Q: What does DFT (r2SCAN) give for the (210) surface plane of wurtzite-derived BeCN2 (remark: may be polar)?
A: The specific surface energy is 1.87 J m-2.

Q: What does DFT (r2SCAN) give for the (01-12) surface plane of LaTa2O6 (#155)?
A: The specific surface energy is 1.18 J m-2.

Q: What does DFT (r2SCAN) give for the (201) surface plane of MgNi2Pt9Zn4 (#47)?
A: The specific surface energy is 1.76 J m-2.

Q: What does DFT (r2SCAN) give for the (20-25) surface plane of Sr2Pt6Si (#166)?
A: The specific surface energy is 1.20 J m-2.

Q: What does r²SCAN+rVV10 give for the (-111) surface plane of Sc2HfGe4Se9 (#2)?
A: The specific surface energy is 0.32 J m-2.

Task: estimate the r²SCAN+rVV10 result for the (01-15) surface plane of Ca16Bi12Sc15NbS20 (#160).
Answer: specific surface energy 0.80 J m-2

Task: estimate the DFT (r2SCAN) result for the (001) surface plane of Al3RhO6 (#7).
Answer: specific surface energy 1.76 J m-2

Task: estimate the DFT (r2SCAN) result for the (110) surface plane of Ba2ZnN2 (#139).
Answer: specific surface energy 0.42 J m-2

Task: estimate the DFT (r2SCAN) result for the (121) surface plane of Hf3N4 (#13).
Answer: specific surface energy 1.35 J m-2

Q: What does r²SCAN+rVV10 give for the (01-12) surface plane of BaLa2O2N (#164)?
A: The specific surface energy is 0.81 J m-2.

Task: estimate the r²SCAN+rVV10 result for the (201) surface of KSiF5 (Cm).
Answer: specific surface energy 0.17 J m-2

Task: estimate the DFT (r2SCAN) result for the (10-11) surface plane of OsBeSi (#151) (remark: may be polar).
Answer: specific surface energy 2.64 J m-2

Task: estimate the DFT (r2SCAN) result for the (010) surface plane of K3Gd3O5NH (#8).
Answer: specific surface energy 1.09 J m-2

Q: What does r²SCAN+rVV10 give for the (110) surface plane of RaB2O4 (#58)?
A: The specific surface energy is 0.67 J m-2.

Task: estimate the DFT (r2SCAN) result for the (01-15) surface of LuNi3Cu2 (R3m) (no spin).
Answer: specific surface energy 2.04 J m-2

Q: What does r²SCAN+rVV10 give for the (100) surface plane of MoS3 (#11)?
A: The specific surface energy is 0.23 J m-2.

Task: estimate the DFT (r2SCAN) result for the (001) surface plane of Sm2RhSi (#38).
Answer: specific surface energy 0.86 J m-2

Q: What does DFT (r2SCAN) give for the (0001) surface plane of Th5Be4Ga2Ge2Si3 (#156)?
A: The specific surface energy is 0.60 J m-2.

Task: estimate the DFT (r2SCAN) result for the (001) surface of CsSc2ThTe2 (P4/mmm) (another cut).
Answer: specific surface energy 0.51 J m-2

Task: estimate the DFT (r2SCAN) result for the (10-11) surface plane of BaBi2O6 (#162).
Answer: specific surface energy 0.71 J m-2

Q: What does DFT (r2SCAN) give for the (001) surface plane of V4Ru2Pt3 (#139)?
A: The specific surface energy is 1.46 J m-2.

Q: What does r²SCAN+rVV10 give for the (101) surface of PaOBr3 (C2/m)?
A: The specific surface energy is 0.12 J m-2.

Task: estimate the r²SCAN+rVV10 result for the (023) surface of W3TeSe5 (Cmc21) (remark: may be polar).
Answer: specific surface energy 1.08 J m-2

Q: What does r²SCAN+rVV10 give for the (114) surface plane of tetragonal CsAuI3 perovskite (remark: may be polar)?
A: The specific surface energy is 0.27 J m-2.

Q: What does r²SCAN+rVV10 give for the (211) surface plane of cubic CaGeO3 perovskite?
A: The specific surface energy is 1.29 J m-2.

Task: estimate the DFT (r2SCAN) result for the (101) surface plane of Na2TiGeO5 (#129) (same orientation, cut at a different position) (remark: may be polar).
Answer: specific surface energy 1.21 J m-2

Task: estimate the DFT (r2SCAN) result for the (130) surface plane of SiSBr2 (#15).
Answer: specific surface energy 0.02 J m-2

Q: What does DFT (r2SCAN) give for the (100) surface plane of Pt6Cu5As (#71)?
A: The specific surface energy is 1.73 J m-2.

Task: estimate the DFT (r2SCAN) result for the (10-10) surface plane of ZnAl6SiP8 (#156).
Answer: specific surface energy 0.93 J m-2

Task: estimate the DFT (r2SCAN) result for the (221) surface of Nb6PdAu (Pm-3).
Answer: specific surface energy 2.43 J m-2

Task: estimate the DFT-PBEsol result for the (100) surface plane of ordered TaNiIn0.75Ga0.25 (#215) (ISPIN = 1) (remark: may be polar).
Answer: specific surface energy 2.18 J m-2

Task: estimate the DFT (r2SCAN) result for the (001) surface of KCu2PS4 (Pbcm) (remark: may be polar).
Answer: specific surface energy 0.49 J m-2